Calculated properties

Within r²SCANh, RhSnTe (P21/c, #14) ((010) plane strained biaxially by +1.5%) is found to have a theoretical smallest direct gap of 0.847 eV.
Within PET-OMAD-S (machine-learned potential), Cu5Zn4Tl (P4/mmm, #123) is found to have an average volume per atom of 13.5 A^3/atom.
Within DFT (PBEsol), Zr2Ti2B3 (C2/m, #12) (keeping the Zr2Ti2C3 lattice) is found to have a theoretical energy gap of 0.00 eV.
Within r2SCAN meta-GGA, SnZn4Te5 (R-3m, #166) is found to have a cell length a of 4.130 Å, a unit cell dimension c of 50.79 Å, a crystal density of 6.762 g/cm³ and an average nearest-neighbor distance ⟨dNN⟩ of 2.881 Å.
Ti5Cu3Co2 (P3m1) was studied in r2SCAN meta-GGA, where its crystal density equals 6.370 g/cm³, its average nearest-neighbor distance ⟨dNN⟩ equals 2.604 Å, its cell length a equals 2.781 Å, its unit cell dimension c equals 21.32 Å and its average distance from the Co site to its 12 nearest neighbors equals 2.658 Å.
Within optB88-vdW, TaNb5C6 (Amm2, #38) (remark: doubtful: it includes the strain energy of another functional's geometry) is found to have a formation enthalpy of -0.27 eV per atom.
Within r2SCAN meta-GGA, RhCu4Al5 (C2/m, #12) is found to have an average distance from the Rh site to its 10 nearest neighbors of 2.560 Å.
InGaPAs (Pmm2, #25) ((001) plane strained biaxially by +1.6%) was studied in DFT-LDA, where its theoretical energy gap equals 0.16 eV.
Within DFT-LDA, Nb2V3Fe (R-3m, #166) ((0001) in-plane biaxial strain of +1.6%, no out-of-plane cell relaxation) (remark: doubtful: the average over energy may be far from the value at the Fermi level itself, and can even change the other way) is found to have a near-Fermi-level density of states (DOS, window half-width ≈ 0.2 eV) of 0.971 states/eV per atom.
Within DFT (PBEsol), TiMnCo4 (F-43m, #216) ((001) plane strained biaxially by +3%) is found to have a strain energy of 16.57 meV per atom and a mean biaxial stress (tension positive) of 7.271 GPa.
Within DFT (PBEsol), Hg2Sn4Se5Te (P3m1, #156) is found to have a formation enthalpy of -0.31 eV per atom.
Within r2SCAN meta-GGA, HfZrTi2O8 (Cm, #8) ((001) plane strained biaxially by -2.4%) is found to have a cell length a of 10.59 Å, a unit-cell parameter b of 3.832 Å, a unit cell dimension c of 7.814 Å, a crystal density of 5.434 g/cm³, an average nearest-neighbor distance ⟨dNN⟩ of 1.955 Å and a min. Zr–1NN distance of 1.996 Å.